When a F–F defect pair (F<sub>i</sub>–F<sub>O</sub>) in quartz (silicon(IV) oxide) (P3<sub>2</sub>21, #154) (charge -1, spin 1/2, about C1 symmetry, nucleus: O with 2 Si at 1.61 to 1.65 Å, 1.65 Å from the atom with the most spin) is calculated with r2SCAN on HSE06 geometries (remark: this charge is never the stable one; in a test radical the isotropic part was over 25% off the all-electron value), the ¹⁷O isotropic hyperfine coupling constant is -56.7 MHz and the ¹⁷O dipolar hyperfine coupling T (A∥ = a<sub>iso</sub> + 2T) is -4.13 MHz.